With derived from the RPA on formation and cohesion (on r2SCAN's orbitals), we obtain for CuS2 in Pa-3 a RPA formation energy per S atom of -0.25 eV. Calculations on bcc Al with r2SCAN+rVV10 yield a net spin moment of 0.0 μ_B/atom.